Computed values

crystal  space group  system  theory  result
tetragonal Pd2CuIn  No. 123  with the lattice vectors of Ag2CuIn  r²SCAN  N(E) within ~0.2 eV of EF 0.329 states/eV per atom
Mg4RhAg  P4/mmm  -  GGA-PBEsol  computed VBM–CBM gap 0.00 eV